{"formula": "BaHfN₂", "sg": "I4̄2d", "xc": "GGA-PBEsol", "Debye temperature from elastic wave velocities [K]": 252.1}
{"formula": "CsYSTe", "sg": "R3m", "xc": "GGA-PBEsol", "Debye temperature from elastic wave velocities [K]": 219.9}
{"formula": "AlAs₂B₃N₂", "sg": "Cmm2", "xc": "PET-MAD-S 1.6 (machine-learned potential)", "Debye temperature from elastic wave velocities [K]": 668.6}
{"formula": "C₂NbSc", "sg": "R3̄m", "xc": "GGA-PBEsol", "Debye temperature from elastic wave velocities [K]": 792.3}